According to RPBE//rev-vdW-DF2, the reaction Co(CH3CH(CH2)CH3)Cl* + H* → CoCl* + CH3CH(CH3)CH3* on Al/Co-terminated CoAl(110) (remark: this method puts whole depositions too far uphill; the program warned about an electronic state) has a surface reaction energy ΔE, each adsorbate in its own cell of -0.89 eV.